When N on P's site next to O on P's site in zinc-blende GaP (F-43m) (charge -1) is calculated with r2SCAN (remark: such values missed their lab check, which had only other elements; one k-point can split like atoms by about 0.3 eV), the initial-state P 2p core-level shift ΔEB with respect to the perfect crystal for the atom at 4.6 Å from the defect centre is -0.73 eV, the initial-state P 2p ΔBE referenced to the defect-free host (1 atom, distance to defect center 4.9 Å, algebraic minimum over 2 nonequivalent sites at that distance) is -0.34 eV, the initial-state P 2p core-level binding energy shift relative to the pristine crystal for an atom 4.9 Å from the defect center (higher value of 2 inequivalent site types at that distance) is -0.20 eV, the initial-state P 2p core-level shift ΔEB with respect to the perfect crystal for the atom at 5.1 Å from the defect centre is -0.20 eV, the initial-state Ga 2p core-level shift ΔEB with respect to the perfect crystal for the atom at 5.2 Å from the defect centre is -0.42 eV and the initial-state Ga 2p core-level shift ΔEB with respect to the perfect crystal for the atom at 5.3 Å from the defect centre is -0.41 eV. When an In atom (neighbours O at 2.15, 2.17, 2.19, 2.26 and 2.42 Å; H at 1.86 Å; nearest metal In at 3.28 Å; 1.86 Å from the defect) at interstitial H (charge -1; as H on metal; nearest metals In at 1.9 Å, In at 2.0 Å, Zn at 2.7 Å, In at 2.9 Å and In at 3.5 Å) in amorphous In-Zn oxide (In:Zn = 5:1) is calculated with r²SCAN ΔSCF (remark: not checked against measurements; a learned potential made the glass; usually not the lowest form at this charge; includes a lasting rearrangement of the glass; without the cell's charged background, about 0.2 eV higher per unit of positive charge), the ΔEB(In 3d) with respect to the pristine-film In average is -0.18 eV. We ran r2SCAN on an In atom (neighbours O at 2.12, 2.13, 2.20, 2.22, 2.25 and 2.42 Å; nearest metal In at 3.25 Å) in indium zinc oxide (amorphous, 2 In per 1 Zn) (defect-free, melt-quenched sample 8) (remark: not checked against measurements; a learned potential made the glass) and found that its initial-state In 1s core-level binding energy shift relative to the In average in the defect-free film is 0.12 eV. We ran HSE06 on the Ti-Mg pair (Ti_Hf–Mg_Hf) in o-HfO2 (#29) (charge -1, spin 1/2, about C1 symmetry, nucleus: Hf with 7 O at 2.03 to 2.27 Å, 2.24 Å from the atom with the most spin) (remark: this charge is never the stable one; the electron may be partly the host's own; the isotropic part lacks core polarization) and found that its ¹⁷⁷Hf A-tensor eigenvalue of smallest magnitude is -14.8 MHz, its ¹⁷⁷Hf A-tensor eigenvalue of intermediate magnitude is -15.9 MHz and its principal component of A(¹⁷⁷Hf) with the largest absolute value is -17.5 MHz. We ran r²SCAN with HSE06 band edges on Cu on Al's site in InAlP2 (P-4m2) (in the growth that favours it most, with chemical potentials relative to the elements of -0.08 eV for Cu and -1.28 eV for Al) (remark: the defect may not keep this charge in a larger cell; an unsure finite-size correction; not checked against measurements) and found that its defect formation energy of the +4 charge state for EF at the valence band edge is 2.63 eV. We ran r²SCAN molecular dynamics on one impact of a neutral 4 eV Xe atom on bare (111) face of Pt (projectile launched 45° from the normal, aimed to miss one top-layer platinum atom by 0.89 Å and another by 1.11 Å, 0 K substrate, depths taken from the highest host atom, negative above it) (remark: one trajectory, not a mean) and found that its slab kinetic energy at 400.4 fs is 0.77 eV. When one He atom in non-crystalline LaAlO3 (at one cell's bottleneck, in a ring of 3 Al, 1 La and 4 O atoms, centred 2.04 Å from the nearest atom of the undisturbed glass, closest contact He to O 2.20 Å) is calculated with r²SCAN on r²SCAN+rVV10 geometries (remark: not checked against measurements; a learned potential made the glass), the permeation activation energy EP (maximum along the most favorable pathway through the glass, measured from the free gas) is 1.14 eV. When an O vacancy (charge +2; 1.9 Å into the amorphous Al2O3 from the interface; nearest its centre are O at 1.4 Å, Al at 1.7 Å and O at 1.7 Å) in a stack of β-phase Ga2O3(-201) with an amorphous Al2O3 overlayer is calculated with PBEsol on HSE06 geometries (remark: atoms' shifts narrowly missed their lab check; one small model of the interface; the glass has partly ordered), the change in Al 2p binding energy on introducing the defect (initial-state model, single atom, higher in value of 2 kinds of site 3.2 Å from the defect centre) is 1.37 eV, the defect-induced O 1s BE shift without final-state effects (one atom 3.3 Å from the defect center, lower signed value of the 2 site types there) is 0.25 eV, the change in O 1s binding energy on introducing the defect (initial-state model, single atom, higher in value of 2 kinds of site 3.3 Å from the defect centre) is 1.24 eV, the defect-induced O 1s BE shift in the initial-state approximation (one atom, 3.5 Å from the defect center) is 0.89 eV and the defect-induced Al 2p BE shift in the initial-state approximation (one atom, 3.6 Å from the defect center) is 0.32 eV. We ran rev-vdW-DF2 on CH3 adsorbed on Si-terminated CoSi2(111) precovered with 2.7 Me-amd per nm² (1.49 nm² cell, Me-amd: N,N'-dimethylacetamidinate) (remark: the layer has a lower arrangement that the search missed) and found that its q_Bader(ads) is -0.67 e, its work function change upon adsorption, ΔΦ is 0.07 eV and its harmonic ν_max of the adsorbate is 3007 cm-1. When an O atom (neighbours Zn at 1.95 Å (which has 4 O), In at 2.18 Å (5 O), In at 2.20 Å (4 O), In at 2.20 Å (5 O); 2.47 Å from the defect) at interstitial H (charge -1; as H on metal; nearest metals In at 1.9 Å, In at 2.0 Å, Zn at 2.5 Å, In at 3.0 Å and In at 3.6 Å) in amorphous In-Ga-Zn-O (In:Ga:Zn = 10:1:1) is calculated with r2SCAN (remark: not checked against measurements; a learned potential made the glass; usually not the lowest form at this charge; without the cell's charged background, about 0.2 eV higher per unit of positive charge; with the core hole its sign may differ), the initial-state O 1s core-level binding energy shift relative to the O average in the defect-free film is -0.17 eV and the initial-state chemical shift of the O 1s XPS binding energy from the same atom's defect-free value is -0.62 eV. We ran rev-vdW-DF2 on r²SCAN+rVV10 geometries on the reaction Si-N + CH3OH → Si-OCH3 + H-N of one molecule with one Si-N bond in amorphous SiBCN network in which 8% of the atoms are hydrogen (simulation cell Si28B24N54C8H10) (attack on Si bonded to 4 N, cleaving one typical 1.79 Å bond to N that links 3 Si, at 114° and 132° to that bond) (remark: not checked against measurements; the glass is a bond-switching model; this glass's gap and easiest reactions may be those of defects) and found that its ΔE(free molecule + empty glass → pre-reaction complex) is -0.64 eV. When diffusion of the pair of substitutional S and a vacancy on Ru sites in bulk CsCl-type RuAl is calculated with PBEsol (remark: not checked against measurements; the defect's lowest form includes an antisite, and might come apart; a path might leave an antisite behind), the activation energy for migration is 2.06 eV. When a Zn atom (bonded to 4 O and 1 H; to 4 O without the defect; 1.73 Å from the defect) at an O vacancy holding one H (charge -1; as H on metal; the missing O was bonded to 2 In and 2 Zn; nearest metals In at 1.6 Å, In at 2.0 Å, Zn at 2.1 Å, Zn at 3.2 Å and Zn at 3.5 Å) in amorphous In-Ga-Zn oxide (In:Ga:Zn = 5:1:3) is calculated with HSE06 on r²SCAN geometries (remark: such values missed their lab check; a learned potential made the glass; metals trap two of the electrons, and in HSE06 such forms are almost never as stable as charge +1), the zinc-67 quadrupolar coupling C_Q is 21.8 MHz. When Ni replacing Si (Ni_Si) in cubic Mo3Si (#223) (chemical potentials bounded by the elemental phases or spontaneous vacancy formation, competing compounds not considered) is calculated with optB86b-vdW on r²SCAN geometries (remark: not checked against measurements), the Ni impurity formation energy in the Mo-rich limit, referenced to bulk Ni is -0.17 eV and the Ni impurity formation energy in the Si-rich limit, referenced to bulk Ni is 1.05 eV. We ran ωB97M-V/SMD//B3LYP-D4 on the second intermediate in the aqueous cleavage of the Si-Si bond of SiF3-SiH(SiH3)2 (a cluster model of silicon) by water (3 further explicit waters, in pure water, associative path; at this point: adduct) and found that its WBI(Si–Si_leaving) is 0.82, its IAO charge on the central Si atom is 1.67 e and its q_IAO(leaving Si) is -0.08 e. We ran r²SCAN+rVV10//rev-vdW-DF2 on the reaction HI* → H* + I* on Rh(111) precovered with 9.9 CO per nm² (1.01 nm² cell) (remark: the same calculation in rev-vdW-DF2 missed its lab check on clean surfaces' barriers; the slab's lower magnetic state isn't used) and found that its Ea,rev (from separately adsorbed products) is 1.81 eV. When an O vacancy near the interface of GeO2 on Ge(111) (3.6 Å into the amorphous GeO2 from interface 1, at a site bonded to 2 Ge) is calculated with r2SCAN (remark: one site in one model; one charge is only metastable; the same calculation in HSE06 missed its lab check), the thermodynamic transition level ε(0/-1) relative to the Ge valence band maximum is 1.18 eV, the thermodynamic transition level ε(0/-2) relative to the Ge valence band maximum is 1.02 eV and the thermodynamic transition level ε(-1/-2) relative to the Ge valence band maximum is 0.87 eV. When an O atom (in C2H5O; bonded to C, and to 3 Ti of the surface) of reacted EtOH (split into C2H5O (on Ti) and H (on Ti)) on Ti(0001) (clean surface) (areal coverage of 0.84 per square nanometer) is calculated with RPBE ΔSCF on r²SCAN+rVV10 geometries (remark: not checked against measurements; other products may be lower), the core-level O 1s binding-energy shift (relative to O bonded to H and C in gaseous EtOH, after adding the adsorbate-free surface's work function) is -2.13 eV. When the recoil ejection of GeCl from the surface of Si0.5Ge0.5(100)-(2×1), with one Cl on each dimer atom (kick along the outward normal to the group GeCl as a whole, which has 3 Ge-Si bonds to the surface and whose Ge lies 2.09 Å below the highest atom, 1.22 nm² cell at 0 K, one trajectory after a recoil of 7.903 eV) is calculated with r²SCAN molecular dynamics, the net spin moment inside the atomic spheres of the GeCl at 163.48 fs is 0.00 μ_B and the net spin moment inside the atomic spheres of the GeCl at 211.18 fs is 0.22 μ_B. When cubic Ru (#225) (uniaxial tension along [100] superimposed on a constant hydrostatic pressure of 8 GPa, other stress components relaxed, stress and strain relative to the hydrostatic state) is calculated with r2SCAN, the volume strain εV in tension at ε = 1% is 0.3 %, the volume strain εV in tension at ε = 2.5% is 0.8 %, the volume strain εV in tension at ε = 5% is 1.9 % and the volume strain εV in tension at ε = 7.5% is 3.0 %. We ran PBE0-D3(BJ)/SMD//B3LYP-D4 with no outer waters on the aqueous conversion of [Ti(C3H2O4)(H2O)4]⁺ (octahedral, doublet, ligand bound by 2 carboxyl O) to [Ti(C3H3O4)(OH)(H2O)3]⁺ (octahedral, doublet, ligand bound by 2 carboxyl O, protonated at carboxyl O) (balanced by liquid water; ligand, in any protonation state: malonate) (remark: not checked against measurements) and found that its standard ΔG at 25 °C is 14.1 kJ/mol. We ran PBEsol on HSE06 geometries on the Si-Ga pair (Si_As–Ga_As) in GaAs (charge 0, spin 1/2, about C1 symmetry, nucleus: Ga with 3 As at 2.42 to 2.49 Å and 1 Ga at 2.50 Å, 2.5 Å from the atom with the most spin) (remark: sensitive to the k-mesh; the isotropic part lacks core polarization) and found that its ⁶⁹Ga isotropic hyperfine coupling is 151 MHz and its dipolar hyperfine coupling T(⁶⁹Ga) (A∥ = A_iso + 2T) is 23.2 MHz. When an O atom (bonded to 2 In and 1 Ga; 3.01 Å from the defect) at interstitial H (charge -1; as a hydroxyl; nearest metals In at 2.6 Å, In at 2.7 Å, In at 2.7 Å, In at 2.8 Å and In at 2.9 Å) in amorphous In-Ga-Zn oxide (In:Ga:Zn = 2:3:1) is calculated with HSE06 on r²SCAN geometries (remark: such values missed their lab check; a learned potential made the glass; it may ionize in a larger cell; metals trap two of the electrons, and in HSE06 such forms are almost never as stable as charge +1; includes a lasting rearrangement of the glass), the C_Q(¹⁷O) is 6.30 MHz. When He hopping between interstitial positions in WC-type TaN (path: the lowest for long-range travel along one line) is calculated with PBEsol (remark: not checked against measurements), the lowest eigenvalue of the saddle-point elastic dipole tensor relative to the orientation-averaged ground state (positive for lattice expansion) is -4.1 eV, the ΔP2 (ΔP1 ≤ ΔP2 ≤ ΔP3), principal values of the saddle-point elastic dipole minus the orientation-averaged ground-state dipole, positive = expansive is 1.3 eV and the largest eigenvalue of ΔPij = Pij(saddle) − ⟨Pij(ground state)⟩ averaged over orientations (positive for lattice expansion) is 1.3 eV.